First-principles data

Crystal, Space group, System, Method, Result
ScBAs2, Cm, -3% biaxial strain in the (001) plane, PET-MAD-S 1.6 (machine-learned potential), volume 16.9 Å³/atom
BaMg2Bi2, P-3m1, +3% biaxial strain in the (0001) plane, PET-OMAD-S+D3(BJ) (machine-learned potential), "energy relative to the unstrained cell 11.88 meV/atom; mean in-plane stress, positive in tension 1.878 GPa"
Ge5Si, P-3m1, -, LDA, volume 22.1 Å³/atom
Ag5NiSn2, Pmm2, -, PBE, formation energy 0.02 eV/atom